Simulation summary

With r²SCAN, we obtain for ScTiTa2C4 in P2/m, no. 10 a Ta–C nearest-neighbor distance of 2.19 Å, a Ti–C nearest-neighbor distance of 2.23 Å and a Sc–C nearest-neighbor distance of 2.27 Å.

With r²SCAN, we obtain for Y2RhAuAl4 in Amm2 a Rh–Al nearest-neighbor distance of 2.54 Å, an Au–Al nearest-neighbor distance of 2.61 Å, an Y–Rh nearest-neighbor distance of 2.88 Å and an Y–Au nearest-neighbor distance of 2.93 Å.

With r²SCAN+U, we obtain for CsMgUF6 in Imma, no. 74 a Mg–F nearest-neighbor distance of 1.98 Å, a U–F nearest-neighbor distance of 2.35 Å and a Cs–F nearest-neighbor distance of 3.04 Å.

Calculations on GeH2SI2 in Cmc2_1, no. 36 with r²SCAN+rVV10 yield a H–S nearest-neighbor distance of 1.36 Å, a Ge–S nearest-neighbor distance of 2.65 Å and a Ge–I nearest-neighbor distance of 2.76 Å.

Calculations on Hf2V3Si4 in P2_1/c, no. 14 with r²SCAN yield a first-neighbor distance r(Si–Si) of 2.39 Å, a V–Si nearest-neighbor distance of 2.41 Å and a Hf–Si nearest-neighbor distance of 2.67 Å.

With r²SCAN+rVV10, we obtain for PdSnTe3 in C2/m, no. 12 a Pd–Te nearest-neighbor distance of 2.63 Å and a Sn–Te nearest-neighbor distance of 2.75 Å.

With r²SCAN+rVV10, we obtain for Y4TeSe3 in P63/mmc an Y–Se nearest-neighbor distance of 2.83 Å and an Y–Te nearest-neighbor distance of 3.11 Å.

With r²SCAN, we obtain for Ta6Nb in R-3 a first-neighbor distance r(Ta–Ta) of 2.85 Å and a Ta–Nb nearest-neighbor distance of 2.86 Å.

With r²SCAN, we obtain for Rh2RuO6 in P4_2/mnm, no. 136 a Ru–O nearest-neighbor distance of 1.91 Å and a Rh–O nearest-neighbor distance of 1.96 Å.

With r²SCAN, we obtain for AgScS2 in R-3m an Ag–S nearest-neighbor distance of 2.35 Å and a Sc–S nearest-neighbor distance of 2.58 Å.

Calculations on SrCdInGa2 in I-4m2, no. 119 with r²SCAN yield a first-neighbor distance r(Ga–Ga) of 2.49 Å, a Cd–Ga nearest-neighbor distance of 2.80 Å, an In–Ga nearest-neighbor distance of 2.80 Å and a Sr–Ga nearest-neighbor distance of 3.44 Å.

Calculations on La2CoCuGe4 in Amm2, no. 38 with r²SCAN yield a Co–Ge nearest-neighbor distance of 2.34 Å, a Cu–Ge nearest-neighbor distance of 2.37 Å and a La–Ge nearest-neighbor distance of 3.20 Å.

With r²SCAN, we obtain for Sc3AuZn2 in P-3m1, no. 164 a Sc–Zn nearest-neighbor distance of 2.83 Å and a Sc–Au nearest-neighbor distance of 2.90 Å.

Calculations on HfZr3Sn2 in P-4m2, no. 115 with r²SCAN yield a Hf–Zr nearest-neighbor distance of 2.93 Å and a Zr–Sn nearest-neighbor distance of 2.96 Å.

With r²SCAN+rVV10, we obtain for PH4At in P4/nmm, no. 129 a P–H nearest-neighbor distance of 1.41 Å and a H–At nearest-neighbor distance of 2.88 Å.

With r²SCAN, we obtain for Cu4ZrS4 in I-42m, no. 121 a Cu–S nearest-neighbor distance of 2.29 Å and a Zr–S nearest-neighbor distance of 2.40 Å.

Calculations on LaPdSb in P6_3mc, no. 186 with r²SCAN+rVV10 yield a Pd–Sb nearest-neighbor distance of 2.67 Å and a La–Pd nearest-neighbor distance of 3.25 Å.

With r²SCAN, we obtain for SrMg in Cmcm, no. 63 a first-neighbor distance r(Mg–Mg) of 3.19 Å and a Sr–Mg nearest-neighbor distance of 3.63 Å.

With r²SCAN, we obtain for FrZn2HP2O8 in Cmce, no. 64 a H–O nearest-neighbor distance of 1.20 Å, a P–O nearest-neighbor distance of 1.53 Å, a Zn–O nearest-neighbor distance of 1.93 Å and a Fr–O nearest-neighbor distance of 3.20 Å.

Calculations on CsMgSbTe3 in Cmc2_1, no. 36 with r²SCAN+rVV10 yield a Mg–Te nearest-neighbor distance of 2.77 Å, a Sb–Te nearest-neighbor distance of 2.91 Å and a Cs–Te nearest-neighbor distance of 3.83 Å.

Calculations on AgTaCl6 in R-3, no. 148 with r²SCAN+rVV10 yield a Ta–Cl nearest-neighbor distance of 2.36 Å and an Ag–Cl nearest-neighbor distance of 2.70 Å.

With r²SCAN, we obtain for HfCrP in P-62m, no. 189 a Cr–P nearest-neighbor distance of 2.41 Å and a Hf–P nearest-neighbor distance of 2.66 Å.

Calculations on Ba4RhCuZn2 in P-6m2, no. 187 with r²SCAN+rVV10 yield a Cu–Zn nearest-neighbor distance of 2.58 Å, a Rh–Zn nearest-neighbor distance of 2.58 Å, a Ba–Rh nearest-neighbor distance of 3.31 Å and a Ba–Zn nearest-neighbor distance of 3.31 Å.

With r²SCAN, we obtain for LaPtSn3 in Cmmm, no. 65 a Pt–Sn nearest-neighbor distance of 2.58 Å and a La–Sn nearest-neighbor distance of 3.48 Å.